Q: What does GGA-PBE give for C3 Ge1 Si4 (P3m1)?
A: The mean atomic volume is 13.4 Å3/atom.

Task: estimate the DFT-LDA result for the (11-20) surface of Sc2OSSe (P63mc) (3.6 Å film) (remark: doubtful: it includes the strain energy of another functional's geometry).
Answer: surface formation energy 0.90 J/m²

Q: What does GGA-PBEsol give for As substituting for S (site 2 of 7) in Cd5Zn2S7 (R3m) (14.3% As)?
A: The cell parameter a is 3.987 Å, the unit cell dimension c is 71.41 Å, the average nearest-neighbor distance at the 4-coordinate dopant site is 2.633 Å and the change in average atomic volume is 1.102 %.

Q: What does PBE+D3 give for the (11-20) wurtzite InSb surface (4.7 Å thick)?
A: The electron affinity is 3.57 eV.
When InSb (F-43m) is measured, the electron affinity is 4.59 eV (300 K).